At the EAM (force field) level, FePtPdNi (Pmmm) shows a polycrystalline shear modulus in the Voigt-Reuss-Hill approximation of 52.18 GPa, a modulus of elasticity (Hill average) of 143.7 GPa, a Poisson's ratio (Hill) of 0.377, a longitudinal wave velocity of the polycrystalline aggregate of 4.431 km s⁻¹, a transverse elastic wave velocity in the polycrystal of 1.972 km s⁻¹ and a θD from elastic constants of 282.7 K.
At the HSE06 level, WVS2Te2 (P3m1) shows a net magnetic moment μ of 0.17 μB per atom.
At the PBE level, TiSiO4 (Cmmm) (-1.5% biaxial strain in the (001) plane) shows a computed energy gap of 1.13 eV.
According to PBE+U, NaZnVO4 (Cmcm) has a unit-cell parameter a of 5.785 Å, a unit-cell parameter b of 8.790 Å and a cell length c of 6.960 Å.
At the SevenNet-0+D3(BJ) (machine-learned potential) level, CdSc₂O₄ (Fd3̄m) (at the lattice parameters of CdIn₂O₄) shows a longitudinal wave velocity of the polycrystalline aggregate of 6.225 km s⁻¹, a transverse elastic wave velocity in the polycrystal of 3.436 km s⁻¹ and a θD from elastic constants of 470.4 K.
At the HSE06@PBE level, HfSnS₂Se₂ (P3m1) (biaxially strained by +2% in the (0001) plane, cell otherwise fixed) shows a computed energy gap of 1.03 eV.
At the PBE level, NaS (P6̄2m) (under 6 GPa) shows a H − H(P63/mmc) of 15.58 meV/atom.
At the HSE06@PBE level, argutite (GeO₂) (biaxially strained by -1% in the (001) plane) shows a computed Eg^dir of 3.435 eV. Measurements on unstrained GeO2 (rutile, P42/mnm) find a band gap of 4.68 eV.
According to PBE+D3(BJ), ordered W₀.₂₅Mo₀.₇₅Se₂ (P6̄m2) (uniaxially strained by +0.5% along [11̄00]) (remark: without LO-TO splitting) has a highest-frequency Γ mode without LO–TO splitting of 349 cm-1.
At the MACE-MPA-0 (machine-learned potential) level, Li₂ScSbS₄ (C2/m) shows a V/N of 19.4 Å^3/atom.
According to PET-OMat-S (machine-learned potential), K3BaSe2I (P4/mmm) (remark: without LO-TO splitting) has a highest-frequency Γ mode without LO–TO splitting of 142 cm-1.
At the LDA level, wurtzite CdO (P6₃mc) shows a bulk modulus K of 110 GPa. Experimentally, CdO (monteponite, Fm-3m) has a bulk modulus of 148 GPa (298 K, isothermal, K' fixed at 4).